At the r²SCAN level, Bi_Pb in NbTiPb2O6 (space group Fm-3m) (1 out of 8) shows a substitution energy E_sub of 2.56 eV.
At the TM level, CoSn2 (space group I4/mcm) shows a density of states within about 0.4 eV of the Fermi energy of 0.549 states/eV per atom.
According to MACE-MPA-0 (machine-learned potential), AgZnPd10 (space group C2/m) has a cell volume per atom of 15.6 Å³ per atom.
At the GGA-PBEsol level, In2Rh3Mg (010) (space group Cmmm) (20.1 Å thick layer) shows a density of states within about 0.2 eV of the Fermi energy of 0.400 states/eV per atom.
At the GGA-PBEsol level, AlNiP (space group F-43m) (remark: without LO-TO splitting) shows a top zone-centre optical mode of 320 cm-1.
At the HISS level, BaLi4As2 (11-20) (space group R-3m) (11.1 Å thick layer) shows an EA of 2.42 eV.
According to r²SCAN, Sn2Au2CaSr (11-20) (space group P-3m1) (4.8 Å thick layer) has a work function of 3.43 eV.
At the r2SCAN+D4 level, ZnCd2Te3 (100) (space group C2) (13.5 Å thick layer) shows a surface energy of 0.36 J/m^2.
At the PET-OMat-S (machine-learned potential) level, Pd6Ca2Si (space group R-3m) (remark: doubtful) shows an incompressibility of 105 GPa.
At the LDA level, CoIr2Ge4 (110) (space group C2/m) (9.8 Å thick layer) (remark: doubtful: it includes the strain energy of another functional's geometry) shows a surface energy of 1.82 J/m^2.
According to GGA-PBEsol, MnZnF4 (space group P21/c) (remark: not the ground state) has a magnetization M of 0.83 μB per atom.
At the AM05 level, O_i^{0} in Li6AsSb (space group P-6m2) (vs. pure elements, 24 atoms/cell) (remark: doubtful: it includes the strain energy of another functional's geometry) shows a defect formation energy of -2.40 eV.